crystal	symmetry	case	method	remark	result
PbCdSnTe3 (lead cadmium tin telluride)	Imm2, #44	(010)-oriented surface, 9.4 Å thin film	GGA-PBEsol	-	conduction band minimum below the vacuum level 4.2 eV
V12Al3Sn intermetallic	Pmmm, #47	neutral missing vanadium atom (Va_{V}) (site 1 of 5), relative to the pure elements, supercell of 32 atoms	HSE06	doubtful: it includes the strain energy of another functional's geometry	defect formation enthalpy ΔHf 2.5 eV
(001)-oriented BaAu2SiSe4 surface	I222, #23	4.1 Å thin film	HSE06	-	IP 5.9 eV
Ca2SnTe3	P-3m1	(11-20) surface, 4.5 Å film	TASK	-	IP 5.0 eV